{"formula": "C8H8O2Te2", "sg": "P-1", "xc": "r2SCAN+D3(BJ)", "cell volume per atom [A^3/atom]": 11.5}
{"formula": "Au2CuAlTe4", "sg": "Aem2", "case": "at 1.5 GPa", "xc": "PBEsol", "cell volume per atom [A^3/atom]": 27.4}
{"formula": "CuAgBiF8", "sg": "Cm", "case": "-1.5% uniaxial strain along [100]", "xc": "PBEsol", "cell volume per atom [A^3/atom]": 14.9}
{"formula": "FeAu12In3", "sg": "P4/mmm", "xc": "r²SCAN", "cell volume per atom [A^3/atom]": 18.0}